Computed values

Task: estimate the PET-MAD-S 1.6 (machine-learned potential) result for KLiPdBr4 (Pmmm).
Answer: atomic volume 29.7 Å³/atom

Task: estimate the r²SCAN+rVV10 result for Ga5AlN6 (P3m1).
Answer: incompressibility 203 GPa

Task: estimate the r2SCAN result for Hf2ZrNbN4 (Cmmm) (-4.5% uniaxial strain along [001], other dimensions held) (remark: doubtful).
Answer: E_strain 39.63 meV/atom

Task: estimate the LDA result for ordered W0.5Mo0.5Se2 (P-6m2) (+1.2% biaxial strain in the (0001) plane).
Answer: minimum optical phonon frequency ω_min at the Γ point (imaginary modes negative) 29.15 1/cm

Q: What does BLYP give for CaZnO2 (P3m1)?
A: The minimum optical phonon frequency ω_min at the Γ point (imaginary modes negative) is 104.9 1/cm.

Task: estimate the PBEsol result for MgBe2As2 (P-3m1) (remark: doubtful: two programs disagree under PBEsol).
Answer: birefringence n_∥ − n_⊥ relative to the optic axis 0.041

Task: estimate the HSE06 result for LiInO2 (P63/mmc).
Answer: calculated direct band gap 3.478 eV

Q: What does PBE give for L12 LuAl3 (Pm-3m) (remark: doubtful)?
A: The atomic volume is 18.6 Å³/atom.

Task: estimate the rev-vdW-DF2 result for Mo3VTe8 (P-6m2) (+1.5% biaxial strain in the (0001) plane).
Answer: lattice parameter along the a axis 3.599 Å, lattice constant c 27.51 Å, density ρ 7.317 g/cm³, mean nearest-neighbour (NN) spacing 2.733 Å, shortest center-to-vertex distance in the Mo coordination polyhedron 2.742 Å and maximum distance from Mo to its first-shell neighbors 2.744 Å

Q: What does PBE give for Rh3Al4 (I4/mmm)?
A: The atomic volume is 15.0 Å³/atom.

Q: What does PET-OMAD-S (machine-learned potential) give for AuLi4 (R-3m)?
A: The c11 is 40.14 GPa, the c12 is 32.19 GPa, the c13 is 11.24 GPa, the c33 is 47.35 GPa and the c44 is 2.16 GPa.

Q: What does PET-OMat-S+D3(BJ) (machine-learned potential) give for NaInSe2 (R-3m) (+2.4% uniaxial strain along [1-100])?
A: The minimum optical phonon frequency ω_min at the Γ point (imaginary modes negative) is 91.49 1/cm.

Q: What does MACE-MPA-0 (machine-learned potential) give for IrPt2NiSi4 (Pm)?
A: The minimum optical phonon frequency ω_min at the Γ point (imaginary modes negative) is 60.05 1/cm.

Q: What does PBE+D3(BJ) give for In8Te2Se3S3 (P3m1) (remark: doubtful: the gap is so narrow that the bands may be inverted)?
A: The electron band mass is 0.06 m₀.

Task: estimate the LDA result for WReS2Se2 (P3m1).
Answer: average DOS within approximately ±0.2 eV of the Fermi level 0.607 states/eV per atom

Task: estimate the PBEsol result for In2BP2As (I-4m2) (remark: without LO-TO splitting).
Answer: ω_max(Γ) 575 1/cm

Task: estimate the LDA result for ordered In0.625Ga0.375S (P3m1) (remark: doubtful: it includes the strain energy of another functional's geometry).
Answer: enthalpy of formation -0.62 eV atom⁻¹

Task: estimate the HSEsol result for a sheet of Mo2S3Se (remark: doubtful).
Answer: EA 3.75 eV

Task: estimate the MS2 result for SnSi3C4 (P-43m) (+0.5% uniaxial strain along [111]).
Answer: calculated VBM–CBM gap 1.91 eV

Q: What does PBEsol give for alpha-zirconium monosilicide (-2.4% biaxial strain in the (001) plane)?
A: The maximum distance from Si to its first-shell neighbors is 2.879 Å and the strain perpendicular to the (001) plane is 1.254 %.

Q: What does PBEsol give for a sheet of NbS2?
A: The lattice parameter along the a axis is 3.300 Å, the mean nearest-neighbour (NN) spacing is 2.460 Å, the vertical distance between the top and bottom atoms is 3.114 Å, the shortest center-to-vertex distance in the S coordination polyhedron is 2.460 Å and the maximum distance from S to its first-shell neighbors is 2.460 Å.

Q: What does PBE+D3(BJ) give for In2AlSb3 (P3m1) (remark: doubtful: the gap is so narrow that the bands may be crossed or inverted)?
A: The calculated VBM–CBM gap is 0.11 eV.

Q: What does PBE+D3(BJ) give for ordered WS0.5Se1.5 (P3m1)?
A: The atomic volume is 19.2 Å³/atom.

Task: estimate the MACE-MPA-0 (machine-learned potential) result for Y2Sc2AlN5 (R3m).
Answer: shear modulus (VRH average) 118.5 GPa, VRH-averaged elastic modulus E 292.8 GPa, c11 348.5 GPa, c12 118.6 GPa, c13 85.33 GPa and c33 388.4 GPa